First-principles data

According to PBEsol, Al4S4TeSe (space group Imm2) has a theoretical band gap of 2.46 eV. At the HSE06 level, sodium tetrafluoroaurate(III) (NaAuF₄) (space group C2/m) shows a theoretical band gap of 4.24 eV. According to HSE06, Mg₂ZnAs₂ (space group P3m1) (ε_biax = -2.25% in the (0001) plane) has a theoretical band gap of 1.17 eV. According to HISS+SOC, In₃Ga₂AsSb₄ (space group R3m) (uniaxially strained by -2.25% along [0001], zero transverse strain) has a theoretical band gap of 0.31 eV. According to r²SCAN+rVV10, PbZn₅S₄Te₂ (space group Cm) (with the lattice vectors of HgZn₅S₄Te₂) has a theoretical band gap of 1.63 eV. According to r²SCAN+rVV10, SnGe2SiO8 (space group Immm) has a theoretical band gap of 2.85 eV. At the LDA level, Mg₂AgAlTe₄ (space group I4̄2m) shows a theoretical band gap of 1.67 eV. At the HSE06 level, Zr2Ni2GeSi (space group P4mm) (on the lattice of Nb2Ni2GeSi) shows a theoretical band gap of 0.00 eV. At the HSE06 level, MgCdS₂ (space group P4̄m2) (ε_biax = -3.6% in the (001) plane) shows a theoretical band gap of 3.00 eV. According to HSE06, VN (space group P-62m) (on the lattice of TiN) has a theoretical band gap of 0.00 eV. In the lab, unstrained VN (NaCl type, Fm-3m) shows a band gap of 0 eV (a metal, no gap). At the HSE06 level, rock-salt SrO (space group Fm-3m) (-2.4% uniaxial strain along [111], other dimensions held) shows a theoretical band gap of 4.75 eV. In the lab, unstrained SrO (Fm-3m) shows a band gap of 5.8 eV. According to r²SCAN, K₂Ba₂AsP (space group P4̄m2) has a theoretical band gap of 1.35 eV. At the PBEsol level, In₂Al₂P₃Sb (space group Cm) shows a theoretical band gap of 0.66 eV. At the r²SCAN level, GeSi3 (space group P2/m) shows a theoretical band gap of 0.67 eV. According to PBE0, In₂SnS (space group I4̄2d) (remark: doubtful: the run may have ended in a false, metastable or unconverged electronic or spin state) has a theoretical band gap of 0.16 eV. At the DD-RSH-CAM level, Cs2MgPbSe2S2 (space group C2) shows a theoretical band gap of 3.05 eV. According to HSE06, MgTiAuPd (space group F4̄3m) has a theoretical band gap of 0.00 eV. At the LDA level, Be5Se2Te3 (space group I-4m2) shows a theoretical band gap of 1.68 eV. At the BEEF-vdW level, VAu (space group P4/nmm) shows a theoretical band gap of 0.00 eV. According to revM06, γ-InSe (space group R3m) has a theoretical band gap of 2.47 eV. In the lab, it shows a band gap of 1.29 eV (γ). At the HSE06 level, HfPtNiZn (space group Imm2) shows a theoretical band gap of 0.00 eV. At the LC-ωPBE+SOC level, Cs₄Zn₂SnSi (space group Amm2) shows a theoretical band gap of 4.63 eV. According to HSE06, La₂Mn₂O₃Te₂ (space group Immm) has a theoretical band gap of 2.28 eV. According to HSE06, KBaBi (space group F4̄3m) has a theoretical band gap of 1.22 eV.